{"compound": "BiZnVO₅", "space_group": "P2₁/c", "method": "HSE", "E_f [eV atom⁻¹]": -1.9}
{"compound": "FeGa2Al6", "space_group": "I4/mmm", "method": "r²SCAN", "E_f [eV atom⁻¹]": 0.0}
{"compound": "Zn₆VO₄(PO₄)₃", "space_group": "P1", "method": "PBE0", "E_f [eV atom⁻¹]": -2.1}
{"compound": "Na₂MgHfO₄", "space_group": "P2/m", "method": "r²SCAN", "E_f [eV atom⁻¹]": -2.8}
{"compound": "double perovskite Cs₂NaTbCl₆", "method": "r²SCAN+rVV10", "E_f [eV atom⁻¹]": -2.5}
{"compound": "K₂Pt(CN)₆", "space_group": "P3̄1m", "method": "r²SCAN+rVV10", "E_f [eV atom⁻¹]": 0.0}
{"compound": "Cu₈Sn₃WSe₄S₈", "space_group": "Cm", "method": "r²SCAN", "E_f [eV atom⁻¹]": -0.4}
{"compound": "Pr₂MnN₃", "space_group": "Immm", "method": "r²SCAN+rVV10", "E_f [eV atom⁻¹]": -1.3}
{"compound": "NaAlTi₃O₈", "space_group": "Cm", "method": "r²SCAN", "E_f [eV atom⁻¹]": -3.2}
{"compound": "CuPt-ordered GaAs₀.₅P₀.₅", "space_group": "R3m", "method": "r²SCAN", "E_f [eV atom⁻¹]": -0.5}
{"compound": "Pt₃Ge₂", "space_group": "Cmcm", "method": "r²SCAN", "E_f [eV atom⁻¹]": -0.4}
{"compound": "Sc2HfTaN4", "space_group": "P-6m2", "method": "r²SCAN", "E_f [eV atom⁻¹]": -1.9}
{"compound": "CuPS3", "space_group": "P42/mnm", "method": "r²SCAN+rVV10", "E_f [eV atom⁻¹]": -0.3}
{"compound": "ScWOs", "space_group": "Cmcm", "method": "r²SCAN+rVV10", "E_f [eV atom⁻¹]": -0.3}
{"compound": "N₆S₅", "space_group": "C2/c", "method": "r²SCAN", "E_f [eV atom⁻¹]": 0.7}
{"compound": "ScTi2N3", "space_group": "P-3m1", "method": "r²SCAN", "E_f [eV atom⁻¹]": -2.0}